Calculated properties

Calculations on SrRu2S4O2 in C2 (+2% biaxial strain in the (001) plane) with DFT-HSE06 yield a density of electronic states g(E) within roughly 0.2 eV on either side of the Fermi level of 0.161 states/eV per atom.

Calculations on ordered VI0.75Br1.25 in Cm, #8 with r²SCAN+D3(BJ) (remark: not the ground state) yield a max. Γ phonon freq. (computed cell) of 241.6 cm^-1, a largest on-site spin moment of 2.731 μ_B and an enthalpy of mixing ΔH_mix from the P-3m1 end members VI2 and VBr2 of 12.17 meV/atom.

Calculations on LaPdSi in P-6m2, #187 (uniaxially strained by -2.4% along [1-100]) with LAK yield a density of electronic states g(E) within roughly 0.2 eV on either side of the Fermi level of 0.615 states/eV per atom, a ⟨v_F⟩ of 4.609 10⁵ m/s, a strain energy of 3.369 meV/atom and a stress along the uniaxial loading direction (positive for tension) of -1.946 GPa.

Calculations on iridium oxide (IrO2) in P42/mnm, #136 (uniaxially strained by -2% along [100]) with DFT-HSE06 yield a density of electronic states g(E) within roughly 0.2 eV on either side of the Fermi level of 0.374 states/eV per atom, a strain energy of 1.608 meV/atom and a stress along the uniaxial loading direction (positive for tension) of -2.419 GPa.

With optPBE-vdW, we obtain for K5CuSbAs in R3m, #160 an atomic volume of 33.9 Å^3/atom.

With r²SCAN+SOC, we obtain for MgZnSn in P63/mmc a ΔH_f of 0.00 eV per atom.

Calculations on Ta4Ti3 in P6/mmm, #191 with SCAN+rVV10 yield a calculated energy band gap of 0.00 eV.

Calculations on Ba2HgBiSb in P21/m, #11 with PET-OMAD-S (machine-learned potential) yield an atomic volume of 37.5 Å^3/atom.

With GFN1-xTB (tight binding), we obtain for C3Si2 in I41/amd, #141 an atomic volume of 9.8 Å^3/atom.

Calculations on MoSiB4 in Immm with DFT-HSE06 yield an atomic volume of 8.6 Å^3/atom.

With MS0, we obtain for Ag3SbTe4 in C2/m, #12 an atomic volume of 25.9 Å^3/atom.

With DFT-HSE06, we obtain for Na2HgSnSeS3 in P1, #1 (remark: doubtful: it includes the strain energy of another functional's geometry) an enthalpy of mixing ΔH_mix from the I-4 end members Na2HgSnSe4 and Na2HgSnS4 of 1.426 meV/atom.